Task: estimate the r2SCAN result for Zn2Rh4MgSi (space group P4/mmm).
Answer: plasma energy ħω_p 5.69 eV, Fermi velocity vF (rms) 7.76 ×10⁵ m/s, ρλ 12.3 ×10⁻¹⁶ Ω m², smallest intraband plasma frequency 5.25 eV, Drude plasma energy (maximum over directions) 5.90 eV and ρλ product along the best axis 11.4 ×10⁻¹⁶ Ω m²

Task: estimate the r²SCAN+U result for MgCu3O4 (space group Pmm2).
Answer: ΔE_hull 39 meV/atom and crystal density 5.83 g/cc

Q: What does r2SCAN give for MgZr4Co5 (space group P4/mmm)?
A: The imaginary dielectric function ε2 (interband only) at 3 eV is 17 and the imaginary dielectric function ε2 (interband only) at 5 eV is 11.

Q: What does r²SCAN+U give for Mg2WMoO6 (space group P21/c)?
A: The magnetic moment on the tungsten atom is 0.50 μB and the magnetic moment on the molybdenum atom is 1.73 μB.